Simulation summary

* hydrogen-free diamond(100) (2×1) symmetric-dimer surface, surface C atom (bonded to 3 C, and to O of the adsorbate; 0.1 Å above the adsorbate-free surface's top heavy atom) beside intact adsorbed MoO2Cl2, coverage 0.99 per nm²: r²SCAN on r²SCAN+rVV10 geometries (remark: partly dissociated, with a bond stretched by over 18%) ground-state Bader charge of C 0.57 e, atoms-in-molecules (AIM) charge on C with the core vacancy present and its charge counted -0.41 e
* α-cristobalite SiO2(101) with 4.9 single silanols per nm², reaction O-InEt2* + H2O → O-InEt(OH)* + C2H6 (co-reactant's ligand exchange; following O-H* + InEt3 → O-InEt2* + C2H6; the grafted In is bonded to one O and one OH of the surface), 1.63 nm² cell: transition-state theory on HSE06-D3(BJ)//r²SCAN+rVV10 with a ωB97M-V cluster correction (remark: r2SCAN+rVV10 missed its lab check on barriers) log10 of the rate constant (s⁻¹) for reaction from the adsorbed state at 300 °C 1.8, log10 of the rate constant (s⁻¹) for reaction from the adsorbed state at 400 °C 3.3
* GdScO3 with the perovskite structure, (110) film at -2% biaxial strain, space group Pnma: r²SCAN+rVV10 (remark: not checked against measurements; 4f levels left out) calculated band-gap energy 4.9 eV
* amorphous ternary oxide containing indium and gallium in a mole ratio of 3 to 1, O atom (bonded to 4 In; 3.43 Å from the defect) at two interstitial H from a split H2 (charge 0; as one H on metal and a hydroxyl; the metals nearest to either H are In at 1.9 Å, In at 2.4 Å, Ga at 2.4 Å, In at 2.5 Å and In at 2.9 Å): r2SCAN (remark: not checked against measurements; a learned potential made the glass; with the core hole its sign may differ) initial-state ΔBE(O 1s) vs. the O mean in the defect-free film 0.15 eV, ΔE_B(O 1s, initial state) with respect to the same site in the defect-free cell 0.08 eV
* C-type yttrium sesquioxide, complex of an Y vacancy and a N substitutional on O, charge 0, spin 1, on the Y site with 6 O at a mean 2.28 Å, about C1 symmetry, nucleus: N with 1 O at 1.26 Å and 2 Y at 2.70 to 2.75 Å, part of the defect and with the most spin: PBEsol on HSE06 geometries ¹⁴N Fermi contact hyperfine constant 12.8 MHz, dipolar hyperfine coupling T of ¹⁴N (A∥ = A_iso + 2T) -16.7 MHz, C_Q(¹⁴N) 2.16 MHz, atomic spin population (Voronoi partitioning) 1.266 electrons
* m-zirconium(IV) oxide, complex of a Sr substitutional on Zr and a Ge substitutional on Zr, charge -1, spin 1/2, about C1 symmetry, nucleus: O with 1 O at 2.12 Å and 3 Zr at 2.13 to 2.16 Å, with the most spin: PBEsol on HSE06 geometries (remark: this charge is never the stable one) isotropic ¹⁷O hyperfine constant A_iso -49.5 MHz, axial component of the ¹⁷O hyperfine tensor, (A∥ − A_iso)/2 -72.5 MHz, eQV_zz/h at the ¹⁷O nucleus -6.15 MHz, atomic spin population (Voronoi partitioning) 0.458 electrons
* wurtzite AlN [P63mc], Ge on Al's site next to Ge on Al's site, in its lowest form at each charge: HSE06 (remark: not checked against measurements) lowest principal value of the force dipole tensor at defect charge q = 0 (positive when it dilates the crystal) 6.4 eV, intermediate eigenvalue of the elastic dipole tensor in charge state 0 (positive for lattice expansion) 7.6 eV, largest principal value of the elastic dipole tensor in charge state 0 (positive for lattice expansion) 19.5 eV
* amorphous Ga-Zn oxide (Ga:Zn = 1:5), O atom (bonded to 1 Ga and 3 Zn; 3.88 Å from the defect) at interstitial H (charge -1; as a hydroxyl; nearest metals Zn at 2.3 Å, Zn at 2.3 Å, Zn at 2.4 Å, Zn at 2.4 Å and Zn at 2.5 Å): r2SCAN (remark: such values missed their lab check; a learned potential made the glass; it may ionize in a larger cell; metals trap two of the electrons, and in HSE06 such forms are almost never as stable as charge +1; includes a lasting rearrangement of the glass) C_Q (e²qQ/h) of ¹⁷O -2.61 MHz, asymmetry parameter of the nuclear quadrupole interaction 0.41
* HfO2 on In2O3 (both amorphous), O atom (bonded to 1 Al at 1.82 Å and 2 In at 2.09 to 2.28 Å; bonded to the added Al; 3.2 Å into the amorphous In2O3 from the interface) at Al on In's site with added H (charge +3; 4.1 Å into the amorphous In2O3 from the interface) in a stack: HSE06 ΔSCF (remark: atoms' shifts narrowly missed their lab check; one small model of the interface; includes a wider rearrangement of the stack) O 1s core-level shift with respect to the mean binding energy in the interior of a-In2O3 without the defect 0.26 eV
* germanium-I, complex of substitutional Sn and substitutional N, at the measured lattice, charge -1, Cs symmetry, local vibrational mode: the highest of 2: r2SCAN (remark: the structure may be metastable in r2SCAN) harmonic wavenumber shift Δν for ¹⁵N-for-¹⁴N substitution at the defect's nitrogen atom -19.4 cm^-1
* clean (110) surface of tungsten, Cl atom (in AlCl2; bonded to Al) of the adsorbed product of the step AlCl3 → AlCl2* + Cl*, coverage 0.88 per nm²: RPBE ΔSCF on r²SCAN+rVV10 geometries (remark: not checked against measurements; the product may have lower forms) ΔBE(Cl 2p3/2) vs. Cl bonded to Al in AlCl3(g) (adsorbate-free surface work function Φ added) -3.19 eV
* 4H-carborundum, complex of a Mg substitutional on Si and a F substitutional on C, in its lowest form at each charge: HSE06 (remark: not checked against measurements) lowest principal value of the elastic dipole tensor for q = -1, E_F = E_VBM (positive = expansive) 0.3 eV, middle principal elastic dipole moment at charge -1, Fermi level at VBM (sign convention: positive expands the crystal) 10.2 eV, P_max(q = -1, E_F = E_VBM), largest eigenvalue of the elastic dipole tensor (positive = expansion) 33.9 eV